At the r2SCAN on r2SCAN+rVV10 geometries level, a surface Hf atom (bonded to 7 O; 1.8 Å below the adsorbate-free surface's top heavy atom) beside reacted CF3COOH (split into C2F3O2 (on Hf) and H (on O)) on monoclinic HfO2(-111) hydroxylated to 2.3 bridged and 2.3 terminal OH groups/nm² (θ = 0.76 nm⁻²) (remark: other products may be lower) shows a Bader charge of Hf (ground state) of 2.67 e and a Bader charge of Hf (with the core hole, counting its charge) of 2.81 e.